Compound & Space group & Case & Functional & Remark & Result \\
\hline
AuNCO & Cmcm & in the AgNCO lattice & GW (G0W0 from PBE) & - & calculated band gap 1.7 eV \\
L12 NbRh$_3$ & - & - & PBEsol & without LO-TO splitting & highest zone-center phonon 221 cm⁻¹ \\
Rh2CuTi3 & Cmmm & - & PBEsol & - & density of states within about 0.2 eV of the Fermi level 0.889 states/eV per atom; shear modulus (Hill average) 41.88 GPa; Young's modulus (Hill average) 116.9 GPa; Poisson's ratio (Hill average) 0.396; longitudinal speed of sound in a polycrystal 5.519 km/s; transverse speed of sound in a polycrystal 2.289 km/s \\
Ti$_6$O & P-31m & - & GFN1-xTB (tight binding) & without LO-TO splitting & highest zone-center phonon 315 cm⁻¹ \\
AgHg$_2$GaS$_4$ & I-42m & - & LDA & - & elastic constant C44 25.79 GPa; highest zone-centre vibration of the computed cell 339.6 cm⁻¹; Poisson's ratio (Hill average) 0.379; longitudinal speed of sound in a polycrystal 3.848 km/s; transverse speed of sound in a polycrystal 1.701 km/s; elastic Debye temperature 202.3 K \\
Ir$_2$RhAl$_3$ & Cmmm & +2% isotropic strain within the (001) plane & SCAN+rVV10 & - & volume 13 Å³ per atom \\
Li3NbS3Te & R3m & +1% biaxial strain in the (0001) plane & PBEsol & - & lowest optical phonon at the zone centre (negative if imaginary) 54.94 cm⁻¹; mean electronic relative permittivity 3.608; long-wavelength refractive index (mean over directions) 1.899; birefringence (extraordinary less ordinary index) 0.100 \\
BaCaZn & P4/mmm & - & PET-MAD-S 1.6 (machine-learned potential) & - & shear modulus (Hill average) 13.61 GPa; Young's modulus (Hill average) 32.99 GPa; elastic constant C11 37.98 GPa; elastic constant C12 7.37 GPa; elastic constant C13 12.25 GPa; elastic constant C33 31.91 GPa \\
Zr$_2$Ta$_2$CN & P2/m & - & r2SCAN+D3(BJ) & - & formation energy -1.0 eV per atom \\
MgCdZn & Imma & - & WC & - & density of states within about 0.2 eV of the Fermi level 0.251 states/eV per atom \\
Sc2GeSe & R-3m & +3.38% shear strain between [0001] and [1-100] & LDA & without LO-TO splitting & highest zone-center phonon 279 cm⁻¹ \\
TiCu2Zn & F-43m & - & HISS & - & density of states within about 0.2 eV of the Fermi level 0.315 states/eV per atom; mean Fermi velocity 5.507 10⁵ m/s \\
InAl$_2$S$_3$ & C2/m & - & r2SCAN+D3(BJ) & - & density 3.105 g/cm³; mean distance to the nearest neighbour 2.329 Å; lattice constant a 16.90 Å; lattice constant b 3.624 Å; lattice constant c 9.493 Å; β of the conventional cell 102.9 ° \\
ScHfTi$_2$O$_4$ & P2/m & - & PBEsol & - & lowest optical phonon at the zone centre (negative if imaginary) -287.3 cm⁻¹ \\
Ag2ZnGeS3Te & Cm & - & optPBE-vdW & - & calculated band gap 0.0 eV \\
SrAuIn2Ge & I4mm & - & MS-B86bl & - & volume 25 Å³ per atom \\